Simulation summary

Task: estimate the r²SCAN on r²SCAN+rVV10 geometries result for a Ru atom (bonded to 10 C) of intact adsorbed RuCp2 on Ru(0001)-(2×2) with 0.25 ML of O in hcp sites (coverage 0.99 per nm²).
Answer: initial-state Bader charge of Ru (no core hole) 0.62 e, Bader atomic charge q(Ru) in the core-hole final state, hole charge counted 0.36 e and Bader electrons gained by the adsorbate upon core-hole creation (overestimates the charge transfer) 0.58

Task: estimate the ωB97M-V//ωB97X-D3(BJ) result for electron ionization of gaseous SiCl(NH2)2 with neutral loss of SiCl(NH2) to leave NH2⁺ and 2 free electrons (remark: not checked against measurements).
Answer: thermodynamic threshold energy at 0 K 13.47 eV

Q: What does r²SCAN+rVV10 give for a gain peak (mostly the N-H stretch of hydrogen-bonded NH2 bonded to Mo and Si) in the infrared difference spectrum (after less before, reacting groups only, field normal to the surface, 20 cm-1 line width) of the step Mo(CO)6 → Mo(CO)5* + CO on β-Si3N4(0001) functionalized with NH2 at 6.0/nm² and NH at 6.0/nm² (1.5 nm² cell) (remark: not checked against measurements; the product may have lower forms)?
A: The IR band strength gained per cell, quoted for a single line with the same peak height is 36 km/mol.

Q: What does rev-vdW-DF2 give for TiBr adsorbed at the Al-terminated γ-TiAl(110) surface (remark: this method missed its lab check)?
A: The formation energy relative to Ti(s), HBr(g) and H2(g) is -1.72 eV.

Task: estimate the PBE0-D3(BJ) result for the gas-phase reaction MoCl5(OMe) → MoCl5 + OMe.
Answer: reactant Mo-O distance to the leaving group 1.805 Å, total WMBO to the leaving ligand 1.15, relaxed force constant of the bond that breaks 420 N/m, Q_Bader(L), L = leaving ligand, reactant geometry -0.26 e and non-ZPE-corrected dissociation energy to fragments in their unrelaxed geometries 303 kJ/mol

Q: What does one-shot HSE06 on r²SCAN+rVV10 orbitals and geometries give for a substrate-free HfO2 film 8 cation layers thick, cut parallel to the (100) plane of the tetragonal P42/nmc crystal (indexed on a 3.6 × 3.6 × 5.2 Å cell, with 1 H2O taken up on each face per 37 Å² cell) (remark: not checked against measurements)?
A: The relative energy of the parent bulk polymorph, referenced to bulk monoclinic P21/c is 155.5 meV per cation.

Q: What does HISS give for an O vacancy near the interface of Hf0.5Zr0.5O2/SiO2 on Si(001) (0.9 Å into the amorphous Hf0.5Zr0.5O2 from interface 3, the second interface of SiO2 with Hf0.5Zr0.5O2, at a site bonded to 1 Si + 2 Zr) (remark: one site in one model; the same calculation in HSE06 missed its lab check)?
A: The U_eff = E(q+1) + E(q−1) − 2E(q) at q = 0 is 1.63 eV.

Q: What does optB88-vdW//rev-vdW-DF2 give for the reaction MoO2Cl2* + H* → MoO2Cl* + HCl* on Si-terminated hexagonal MoSi2(10-11) (remark: the same calculation in rev-vdW-DF2 missed its lab check; the saddle is only one stage's, and another may be higher; DFT didn't follow the whole path)?
A: The transition-state energy relative to the separately adsorbed reactants is 1.40 eV.

Q: What does HSE06 on r²SCAN geometries give for a Zn atom (bonded to 4 O at 1.92 to 2.14 Å) in non-crystalline In-Zn oxide of metal composition In:Zn = 1:1 (defect-free, quenched sample 1) (remark: such values missed their lab check; a learned potential made the glass)?
A: The ⁶⁷Zn C_Q is 33.2 MHz.

Task: estimate the DFT-PBEsol result for polar orthorhombic (Pca21) ZrO2 with Sr on 3.12% of the cation sites and compensating vacancies on 1.56% of the O sites ((001) film at -2% biaxial strain, one quasi-random Zr31SrO63 cell, uniform polarization reversal through the tetragonal structure) (remark: the same calculation in r2SCAN+rVV10 missed its lab check; real films switch at far lower fields).
Answer: intrinsic E_c from the steepest slope of the path (forward) 8.5 MV/cm and backward-switching intrinsic E_c, from the steepest gradient of the energy–polarization path 5.4 MV/cm

Task: estimate the DFT-HSE06 result for freestanding monolayer h-BN with Ta substituted at the B site (remark: such sites, shapes and spins missed their lab check).
Answer: net spin magnetic moment (q = 0) 2 μ_B, separation between the Ta atom and its closest neighbour, N, for q = 0 1.94 Å, Bader partial charge on the Ta atom, cell charge 0 1.64 e, net spin magnetic moment (q = -1) 3 μ_B, separation between the Ta atom and its closest neighbour, N, for q = -1 2.03 Å and Bader partial charge on the Ta atom, cell charge -1 1.11 e

Q: What does harmonic transition-state theory on r²SCAN+rVV10//rev-vdW-DF2 give for WF2(ads) → WF(ads) + F(ads) on Si-terminated tetragonal WSi2(112) (remark: the same calculation in rev-vdW-DF2 missed its lab check on barriers)?
A: The log10 of the forward rate coefficient in s⁻¹ at 200 °C is 11.9, the log10 of the forward rate coefficient in s⁻¹ at 300 °C is 12.0, the log10 of the forward rate coefficient in s⁻¹ at 400 °C is 12.0 and the lg(k_rev/s⁻¹) at 300 °C, site-normalised, unit coverages is -0.5.